Computed values

Compound & Space group & System & Theory & Remark & Result \\
\hline
zinc diselenite & C2/c & - & HSE06 & - & electronic part of the relative permittivity (ε$_{el}$) 3.56; refractive index 1.89; optical birefringence 0.254; below-bandgap Fresnel reflectance 0.094; optical polarizability 11.8 Å³ per formula unit \\
B$_2$Rh$_6$Sn$_5$ & P-62m & n-type conduction & r²SCAN + spin-orbit coupling & The undoped crystal's own electrons and holes change the coefficient by 10 μV/K or more up to 10²¹ per cm³ at 300 K, up to 10²¹ at 600 K and up to 10²¹ at 900 K, and the second set's often at heavier doping and lower temperature too. Those values, of which some even have their sign reversed, hang on the overlap, and on giving electrons and holes the same relaxation time. r2SCAN can close a real gap. HSE06 gives these bands no gap & 600 K Seebeck coefficient when doped to 1e+18 carriers per cubic centimeter 3 μV/K; 600 K Seebeck coefficient when doped to 1e+19 carriers per cubic centimeter 3 μV/K; 600 K Seebeck coefficient when doped to 1e+20 carriers per cubic centimeter 2 μV/K; 600 K Seebeck coefficient when doped to 1e+21 carriers per cubic centimeter -3 μV/K \\
P$_2$Pd$_3$S$_2$Se$_6$ & P-3m1 & - & r²SCAN+rVV10 & - & c$_v$ at 298 K 0.318 J/(g K) \\
BaFPt & R-3m & - & HSE06 + spin-orbit coupling & - & electrical conductivity per relaxation time σ/τ of the undoped material at 600 K 0.0085 ×10¹⁸ per Ω m s; electrical conductivity per relaxation time σ/τ of the undoped material at 900 K 0.16 ×10¹⁸ per Ω m s \\